First-principles data

Calculations on a (11-20)-oriented surface of AgCo (P-6m2) (8.1 Å film) with PBE yield a net moment of 0.9 μB/atom.
With PBEsol, we obtain for a (11-20)-oriented surface of FeCrSeTe (P3m1) (3.9 Å film) a surface energy of 0.5 J/m2.
With PET-OMat-S (machine-learned potential), we obtain for a two-dimensional (2D) nanosheet of Mn2AsPS6 (remark: doubtful: the cell and its end members may not have kept one structure) an energy of mixing from MnPS3 and MnAsS3 as such sheets of -6.038 meV/atom.
With PBE, we obtain for Al4YLa3O12 (Im-3m) (remark: doubtful: it includes the strain energy of another functional's geometry) an energy of formation of -3.3 eV/atom.
Calculations on Nb2AsP (Imm2) with LDA yield a volume of 16 Å³/atom.
With PBE, we obtain for P_Te (site 2 of 4) in a sheet of BiSbSeTe2 (1 in 8) a lattice constant a of 4.224 Å, a lattice constant b of 7.404 Å, a height between the outermost atoms of 7.434 Å, a mean distance from the doped site to its 6 nearest neighbours of 3.016 Å and a change in area per atom of -1.334 %.
Calculations on BeZr (C2/m) with PBE yield a density of 5.109 g/cm³, a mean distance to the nearest neighbour of 2.490 Å, a lattice constant a of 9.655 Å, a lattice constant b of 4.101 Å, a lattice constant c of 5.384 Å and a β of the conventional cell of 113.5 °.
With WC, we obtain for CoRu2Al3 (P-3m1) (remark: doubtful) a density of states within about 0.4 eV of the Fermi level of 0.636 states/eV per atom.
With MACE-MPA-0 (machine-learned potential), we obtain for CoCuYP2 (I-4m2) an energy of formation of -0.8 eV/atom.
Calculations on a (110)-oriented surface of α-calcium (5.8 Å film) with PET-OMAD-S (machine-learned potential) yield a surface energy of 0.5 J/m2.
Calculations on Va_Se⁰ (site 2 of 4) in ordered W0.75Mo0.25Se2 (P-6m2) (36-atom cell, from the pure elements) with PBE+D3(BJ) yield a defect formation energy of 3.2 eV.
With revPBE, we obtain for a (001)-oriented surface of cubic zirconium mononitride (9.2 Å film) a density of states within about 0.2 eV of the Fermi level of 0.434 states/eV per atom.
With optB88-vdW, we obtain for a (001)-oriented surface of Al4Co (I4/m) (7.5 Å film) a theoretical band gap of 0.0 eV.
Calculations on Ge_i⁰ in SnGe10Si (Pm) (24-atom cell) with LDA yield a largest shift of a host atom of 1.669 Å.
Calculations on the (11-20) surface of K2PtC2 (P-3m1) (7.6 Å film) with HSE06@PBE yield an ionization energy of 3.4 eV.
With PBE, we obtain for In substituting for Mo in rutile MoO2 (P42/mnm) (1 in 8) a lattice constant a of 4.709 Å, a lattice constant c of 3.193 Å, a mean distance from the doped site to its 6 nearest neighbours of 2.185 Å and a change in volume per atom of 1.470 %.
Calculations on ordered Zr0.8Ti0.2N (R-3m) with PBEsol yield an energy of formation of -1.9 eV/atom.
With LDA, we obtain for Bi_Sb in CaLiSb (P4/nmm) (under +1% of biaxial strain in the (001) plane (on the ordered crystal's own axes), 1 in 8) a theoretical widest gap near the Fermi level of 0.730 eV and a theoretical gap between filled and empty levels of 0.730 eV.
With LDA, we obtain for the (010) surface of MgCdZn2O4 (Amm2) (11.8 Å film) a surface energy of 2.7 J/m2.
Experiment gives bulk SnSe2 (P-3m1) a band gap of 1.03 eV. Calculations on a sheet of 1T-SnSe2 (P-3m1) (1 layer) with HSE03 yield a theoretical band gap of 1.2 eV.
With PBE, we obtain for a (001)-oriented surface of CrB-type nickel monoboride (8.9 Å film) a mean distance to the nearest neighbour of 1.937 Å, a distance between the film's outermost nuclei of 7.327 Å and a shortest distance between two atoms of 1.779 Å.
With SevenNet-l3i5+D3(BJ) (machine-learned potential), we obtain for a sheet of HfSn3Se8 (P-3m1) (1 layer) a cleavage energy of 0.4 J/m2.
Calculations on Hg_In (site 6 of 6) in In6P5Sb (Pm) (1 in 12) with PBE yield a substitution energy of 1.2 eV.
With r²SCAN, we obtain for Bi_Mo in MoSe2 (molybdenum diselenide) (P6_3/mmc) (under -3% of biaxial strain in the (0001) plane, 1 in 8) (remark: doubtful: the moment doesn't fit the electron count, so bands are partly filled on this k-mesh) a net spin moment of the cell of 0.623 μB and a largest spin moment on one atom of 0.057 μB.